gaseous SiCpH3, name: (cyclopentadienyl)silane
functional: ωB97M-V//ωB97X-D3(BJ)
remark: not checked against measurements; the ion is at best metastable
EA_ad: -0.62 eV
negative-ion vertical detachment energy: 1.54 eV

gaseous Rh(EtCp)(cod), name: (1,5-cyclooctadiene)(ethylcyclopentadienyl)rhodium
functional: ωB97M-V//ωB97X-D3(BJ)
remark: not checked against measurements; the ion is at best metastable
EA_ad: -0.29 eV
negative-ion vertical detachment energy: 0.27 eV

gaseous CH2C≡CH, name: propargyl radical
functional: r2SCAN-D4//ωB97X-D3(BJ)
remark: this method's mean absolute error is over its lab check's limit
EA_ad: 0.80 eV

gaseous GaF2(thf), name: difluoro(tetrahydrofuran)gallium
functional: ωB97M-V//ωB97X-D3(BJ)
remark: not checked against measurements
AEA (anion consists of loosely bound fragments): 2.40 eV

gaseous CH2P(O)(OH)2
functional: ωB97M-V//ωB97X-D3(BJ)
remark: not checked against measurements
EA_ad: 1.89 eV

gaseous Ga(OAc), name: (acetato)gallium
functional: PBE0-D3(BJ)//ωB97X-D3(BJ)
remark: not checked against measurements; more diffuse functions might bind the anion more; the ion is at best metastable
EA_ad: 0.09 eV
negative-ion vertical detachment energy: 0.25 eV

gaseous InMeF(dmp), name: (3-dimethylaminopropyl)fluoro(methyl)indium
functional: B2GP-PLYP-D3(BJ)//ωB97X-D3(BJ)
remark: not checked against measurements; the ion is at best metastable; a dipole-bound anion wouldn't show in this basis
EA (adiabatic, to the rearranged anion): -0.22 eV

gaseous AsCl2, name: arsenic dichloride
functional: CCSD(T)//ωB97X-D3(BJ)
remark: not checked against measurements; a ground state's spin is unsure
EA_ad: 1.79 eV
negative-ion vertical detachment energy: 1.93 eV